Calculated properties

We ran WC on half-Heusler TaFeSb and found that its bulk modulus is 190 GPa.
When TiWCuAl [F-43m] is calculated with PET-MAD-S 1.6 (machine-learned potential), the bulk modulus is 154 GPa.
When cubic Sr<sub>4</sub>Te<sub>3</sub>S [Pm-3m] is calculated with PET-OMAD-S (machine-learned potential), the bulk modulus is 42 GPa.
When rhombohedral LiAsH<sub>6</sub> [R-3] is calculated with PET-MAD-S 1.6+D3(BJ) (machine-learned potential), the bulk modulus is 14 GPa.
We ran DFT-PBEsol on hexagonal ZrTaNb<sub>2</sub>N<sub>4</sub> [P-6m2] and found that its bulk modulus is 325 GPa.
When trigonal CdMgSSe [P3m1] is calculated with DFT-PBEsol, the bulk modulus is 55 GPa.
When trigonal MgLi<sub>2</sub>O<sub>2</sub> [P-3m1] is calculated with MACE-MPA-0+D3(BJ) (machine-learned potential), the bulk modulus is 116 GPa.
We ran DFT-PBEsol on cubic ScCu<sub>2</sub>Al [Fm-3m] and found that its bulk modulus is 118 GPa.
We ran DFT-PBEsol on tetragonal SnSi<sub>5</sub> [I-4m2] and found that its bulk modulus is 81 GPa.
We ran DFT-PBEsol on wurtzite BeTe [P6<sub>3</sub>mc] and found that its bulk modulus is 60 GPa. In the lab, BeTe (F-43m) shows a bulk modulus of 66.8 GPa.
We ran PET-MAD-S 1.6 (machine-learned potential) on Nb₂WHfN₄ [P6̄m2] and found that its bulk modulus is 265 GPa.
When fluorite CdF2 [Fm-3m] (at 10 GPa) is calculated with DFT-PBEsol, the bulk modulus is 157 GPa. In experiments on CdF2 (Fm-3m) at ambient pressure, the bulk modulus is 106 GPa.
We ran DFT (r2SCAN) on tetragonal TaRuGe [P4/nmm] and found that its bulk modulus is 191 GPa.
We ran DFT-PBEsol on rhombohedral AlBNAs [R3m] (-1% [0001] uniaxial strain) and found that its bulk modulus is 157 GPa.
When tetragonal HfTaC<sub>2</sub> [P4/nmm] is calculated with DFT (r2SCAN), the bulk modulus is 290 GPa.
We ran PET-OMAD-S (machine-learned potential) on B3 ZnO and found that its bulk modulus is 143 GPa. As measured, ZnO (P63mc) has a bulk modulus of 141.4 GPa.